DFT results

InGaZnO₄ quenched into the amorphous state at 3 K ps⁻¹, O atom (bonded to 2 In and 2 Zn at 1.94 to 2.20 Å), pristine, quenched model 2 / r²SCAN (remark: such values missed their lab check; a learned potential made the glass) / ¹⁷O quadrupole coupling C_Q (eQV_zz/h): -2.63 MHz / ηQ: 0.89